monoclinic ZrO2 (space group P21/c), Cl on O's site next to La on Zr's site, charge +1, spin 1/2, on the O site with 3 Zr at a mean 2.09 Å, about C1 symmetry, nucleus: Zr with 6 O at 2.04 to 2.23 Å and 1 Cl at 2.60 Å, 4.94 Å from the atom with the most spin by PBEsol on HSE06 geometries (remark: this charge is never the stable one; the isotropic part is numerically unsure by about 3 MHz; the isotropic part lacks core polarization) → a<sub>iso</sub>(⁹¹Zr) -5.10 MHz